Computed values

Compound, Space group, Case, Functional, Remark, Specific surface energy [J/m^2]
barium zinc germanide (BaZnGe), P6_3/mmc, (0001) slab, r2SCAN, -, 0.81
BaAl2SiS6 (100), P1, -, r2SCAN, may be polar, 0.60
Fe-Au compound FeAu3, P4/mmm, (001) slab, r2SCAN, -, 1.01
ZrVMo, Imma, (011) surface, r2SCAN, -, 2.52
Ba2O(OH)2 (100), C2/m, -, r2SCAN, -, 0.47
CaLaCrTiO6 (10-1), Pc, -, r²SCAN+U, -, 1.51
scandium molybdenum oxide (ScMo2O6), P4_2/mnm, (100) slab, r2SCAN, -, 1.16
ZnSn(BO3)2 (10-14), R-3, -, r2SCAN, -, 0.97
Ho2GaSi, P21/m, (111) surface, r2SCAN, -, 1.23
Mn-Pd-Zn compound MnPd6Zn5, Cmmm, (001) slab, r2SCAN, -, 1.67
copper sulfide (Cu9S5), R-3m, (10-11) slab, PBEsol, perhaps lowered by a distortion, 0.28
ε-Fe5Al8 (111), -, -, r2SCAN, -, 1.77
MgNi2O4, I41/amd, (001) surface, r2SCAN, -, 0.85
TaCoB2, Pnma, "(001) surface, no spin", r2SCAN, -, 3.04
Sr2Cu2CoO2S2 (107), I4/mmm, -, r2SCAN, -, 0.78
barium hexafluorostannate (BaSnF6), R-3, (14-50) slab, r²SCAN+rVV10, -, 0.49